Simulation summary

## SiSn (space group No. 8)
PET-OMat-S (machine-learned potential) results
remark: without LO-TO splitting
highest zone-center phonon: 409 cm-1